First-principles data

- P63/mmc Ti2AlC(0001) on P63mc BeO(10-10): r2SCAN+rVV10 shortest distance across the interface 2.17 Å, interface dipole 1.36 eV
- ZnO (10-10) [P63mc] covered by 4H SiC (11-20): r2SCAN+rVV10 with HSE06 band edges band offset VBM(SiC) − VBM(ZnO) 1.82 eV, band offset CBM(SiC) − CBM(ZnO) 2.44 eV
- Im-3m Ta(100) on I41/amd BaCu2O2(112): r2SCAN+rVV10 shortest distance across the interface 1.90 Å, interface dipole 0.36 eV
- TaPd2 deposited on c-BN (001): r2SCAN interfacial energy σ 4.07 J m⁻²
- SiTe2 (0001) [P-3m1] on an In2Ge2O7 (010) [C2/m] substrate: r2SCAN+rVV10 shortest distance across the interface 2.88 Å, interface dipole -0.79 eV
- LiCl (100) [Fm-3m] on a ScAlN2 (010) [Pmc21] [wurtzite (10-10)] substrate: r2SCAN+rVV10 separation work 0.94 J m⁻², shortest distance across the interface 2.02 Å, interface dipole 0.36 eV
- Ni2Si (101) [Pnma] on an AlP (110) [F-43m] substrate: r2SCAN+rVV10 (remark: this method failed a lab check: work of separation) separation work 2.18 J m⁻²
- CaCN2 (01-12) [R-3m] on a ZnF2 (110) [P42/mnm] substrate: r2SCAN+rVV10 separation work 0.66 J m⁻², shortest distance across the interface 1.98 Å, interface dipole -0.81 eV
- Se incorporated on Ge or Si sites at the boundary between the Si0.5Ge0.5 layer and the underlying Si(110), sheet concentration of 1.19×10¹⁴ atoms/cm²: r2SCAN (remark: the alloy is an ordered stand-in) energy difference ΔE for Si-site substitution in bulk-like Si, measured from the main interface site 0.03 eV, energy on the substitutional site in the fifth atomic layer of Si relative to the main interface site 0.04 eV, energy for Si-site substitution in the third atomic layer of Si with respect to the main interfacial site 0.04 eV, solute energy relative to the main interface site (Si site, second atomic layer on the Si side) 0.03 eV, energy with respect to the main interfacial site when replacing Si in the first atomic layer of silicon 0.09 eV, energy difference ΔE for Ge-site substitution in the first Si0.5Ge0.5 atomic layer, measured from the main interface site 0.00 eV
- YSn3 on ZnO(10-10): r2SCAN with HSE06 band edges (remark: this method failed its lab check) n-type barrier height -0.24 eV, p-type barrier height 2.74 eV
- Gd3NbO7 (010) [Cmcm] on a ZrO2 (001) [P42/nmc] substrate: r2SCAN+rVV10 separation work 1.85 J m⁻², shortest distance across the interface 2.10 Å, interface dipole 0.23 eV
- Ti5Si3 (10-10) [P63/mcm] on a Mg3P2O8 (011) [P21/c] substrate: r2SCAN+rVV10 (remark: this method failed a lab check: work of separation) separation work 1.19 J m⁻²
- GaAs/InGaP (In content 93.75%) heterostructure (substrate: GaAs(001)): HSE06 + SOC band offset CBM(In0.9375Ga0.0625P) − CBM(GaAs) -0.151 eV, band offset VBM(GaAs) − VBM(In0.9375Ga0.0625P) 0.301 eV, computed bandgap of GaAs 1.304 eV, computed bandgap of In0.9375Ga0.0625P 1.454 eV
- amorphous LuScO3/4H-SiC: dielectric-dependent PBE0 (remark: a learned potential made the glass) computed Eg (insulator) 5.806 eV
- largely disordered Lu3Ir deposited on amorphous HfSiO4, with 2 O/nm² at the interface: r2SCAN (remark: a learned potential made the glass; this method failed its lab check) gate electrode EWF 3.618 eV
- monolayer MoS2 on W(110): r2SCAN+rVV10 with HSE06 band edges (remark: the sheet didn't stay whole; this method failed a lab check: a barrier's change between two contacts, against spectra) n-type barrier height 0.843 eV, p-type barrier height 1.235 eV
- amorphous Y0.9Al0.1O1.29N0.14/4H-SiC: r2SCAN (remark: a learned potential made the glass) mass density of the insulator 4.783 g/cm^3, optical permittivity of the dielectric 3.932
- CuGaSe2 (110) [I-42d] covered by GaAs (110) [F-43m]: HSE06 (remark: this method missed its lab check) band offset CBM(GaAs) − CBM(CuGaSe2) 0.25 eV
- BiOBr on Sb2Te2Se: r2SCAN+rVV10 with HSE06 band edges band offset CBM(BiOBr) − CBM(Sb2Te2Se) -0.404 eV
- Al0.1875Ga0.8125As0.75P0.25/GaAs on GaAs(110): HSE06 + SOC band offset CBM(GaAs) − CBM(Al0.1875Ga0.8125As0.75P0.25) -0.195 eV, band offset VBM(Al0.1875Ga0.8125As0.75P0.25) − VBM(GaAs) -0.193 eV, computed bandgap of Al0.1875Ga0.8125As0.75P0.25 1.692 eV, computed bandgap of GaAs 1.304 eV
- CdS (110) [F-43m] covered by Cu2O (110) [Pn-3m]: r2SCAN+rVV10 with HSE06 band edges band offset VBM(Cu2O) − VBM(CdS) 0.79 eV, band offset CBM(Cu2O) − CBM(CdS) 0.63 eV
- In(101) on Sc2Si2O7(110) (thortveitite structure): r2SCAN+rVV10 (remark: this method failed a lab check: a work of adhesion's change between two substrates) ideal work of separation (W_sep) 0.40 J m⁻², interfacial work of adhesion (bounded above by 2γ of the metal) 0.40 J m⁻², angle of contact 103 deg
- SrGa4 (101) [I4/mmm] on a NbSb2 (20-1) [C2/m] substrate: r2SCAN+rVV10 separation work 1.35 J m⁻², shortest distance across the interface 2.63 Å, work function difference (SrGa4 minus NbSb2) -0.29 eV
- K0.5Ag0.5NbO3/K0.5Ag0.5Ta0.5Nb0.5O3 heterostructure (substrate: SrTiO3(001)): a dielectric-dependent hybrid + SOC (remark: this method failed a lab check: barrier for electrons) band offset CBM(K0.5Ag0.5Ta0.5Nb0.5O3) − CBM(K0.5Ag0.5NbO3) 0.313 eV
- ScN (100) [Fm-3m] on a ZnTe (100) [F-43m] substrate: r2SCAN+rVV10 separation work 0.90 J m⁻², shortest distance across the interface 2.00 Å, interface dipole -1.45 eV
- amorphous La1O1.29N0.14 on AlGaAs2: r2SCAN with hybrid band edges (remark: a learned potential made the glass; this method failed its lab check) CBO (barrier for electrons) 1.019 eV, VBO (barrier for holes) 1.164 eV
- TiGe2 (111) [Fddd] on a CaMgC2O6 (21-34) [R-3] substrate: r2SCAN+rVV10 (remark: this method failed a lab check: work of separation) separation work 0.41 J m⁻²
- SiC (100) [F-43m] covered by ErSb (100) [Fm-3m]: r2SCAN+rVV10 with HSE06 band edges (remark: this method failed a lab check: a barrier's change between two metals on one substrate; 4f levels left out) n-type barrier height 0.33 eV, p-type barrier height 1.89 eV
- Cmcm ZrSi2(021) on P21/m ZrSe3(001): r2SCAN+rVV10 with HSE06 band edges (remark: this method failed a lab check: a barrier's change between two metals on one substrate) n-type barrier height 0.09 eV, p-type barrier height 0.86 eV
- TiNi3 on AlN(10-10): r2SCAN with HSE06 band edges (remark: this method failed its lab check) n-type barrier height 2.88 eV, p-type barrier height 2.72 eV
- Ni3Sn4 (100) [C2/m] on a WO3 (001) [P4/nmm] substrate: r2SCAN+rVV10 shortest distance across the interface 1.95 Å, interface dipole -1.98 eV
- N in place of Ge or Si at the interface of Si0.5Ge0.5 on Si(111), 1.95×10¹⁴ per cm²: r2SCAN (remark: another sort of site lies lower; the alloy is an ordered stand-in) ΔE_seg (bulk Si → interface) -0.17 eV, impurity segregation energy (interface minus bulk Si0.5Ge0.5) -0.26 eV, ΔE for impurity transfer (bulk Si → bulk Si0.5Ge0.5) 0.08 eV